1. Sr2AgCuSe2F2 in P-4m2, no. 115: r2SCAN + spin-orbit coupling intrinsic S at 900 K -536 uV/K
2. TaRuP in Pnma, no. 62: r2SCAN + spin-orbit coupling (remark: The undoped crystal's own electrons and holes change the coefficient by 10 μV/K or more up to 10²¹ per cm³ at 300 K, up to 10²¹ at 600 K and up to 10²¹ at 900 K, and the second set's often at heavier doping and lower temperature too. Those values, of which some even have their sign reversed, hang on the overlap, and on giving electrons and holes the same relaxation time. r2SCAN can close a real gap. HSE06 gives these bands no gap) intrinsic S at room temperature -1 uV/K, intrinsic S at 600 K -3 uV/K, intrinsic S at 900 K -5 uV/K
3. BaNi2P4 in Immm, no. 71: HSE06 + spin-orbit coupling intrinsic S at room temperature 7 uV/K, intrinsic S at 600 K 12 uV/K, intrinsic S at 900 K 18 uV/K
4. ThReB4 in Cmmm, no. 65: r2SCAN + spin-orbit coupling (remark: The undoped crystal's own electrons and holes change the coefficient by 10 μV/K or more up to 10²¹ per cm³ at 300 K, up to 10²¹ at 600 K and up to 10²¹ at 900 K, and the second set's often at heavier doping and lower temperature too. Those values, of which some even have their sign reversed, hang on the overlap, and on giving electrons and holes the same relaxation time. r2SCAN can close a real gap. HSE06 gives these bands no gap) intrinsic Seebeck coefficient along the c axis at room temperature -9 uV/K, intrinsic Seebeck coefficient along the c axis at 600 K -12 uV/K, intrinsic Seebeck coefficient along the c axis at 900 K -15 uV/K